Calculated properties

Compound; Case; Theory; Remark; Result
amorphous oxide of Ga and Zn in the atomic ratio 5:1; O atom (bonded to 3 Ga at 1.87 to 2.04 Å), defect-free, quenched sample 5; r2SCAN with semicore states; "such values missed their lab check; a learned potential made the glass"; ¹⁷O NMR quadrupolar coupling parameter C_Q 4.75 MHz
amorphous In-Ga-Zn-O (In:Ga:Zn = 1:4:1); "O atom (bonded to 1 In, 2 Ga and 1 Zn; 3.08 Å from the defect) at an O vacancy (charge 0; the missing O was bonded to 1 In and 3 Ga; nearest metals Ga at 1.5 Å, Ga at 2.0 Å, Ga at 2.4 Å, In at 2.5 Å and Ga at 3.2 Å)"; r2SCAN; "such values missed their lab check; a learned potential made the glass"; "¹⁷O NMR quadrupolar coupling parameter C_Q 2.83 MHz; quadrupole asymmetry parameter η 0.74"
amorphous oxide of Ga and Zn in the atomic ratio 1:1; "O atom (bonded to 4 Zn; 2.92 Å from the defect) at interstitial H (charge -1; as a hydroxyl; nearest metals Zn at 2.3 Å, Zn at 2.4 Å, Ga at 2.6 Å, Zn at 2.9 Å and Ga at 2.9 Å)"; r2SCAN; "such values missed their lab check; a learned potential made the glass; metals trap two of the electrons; includes a lasting rearrangement of the glass"; "¹⁷O NMR quadrupolar coupling parameter C_Q -1.62 MHz; quadrupole asymmetry parameter η 0.47"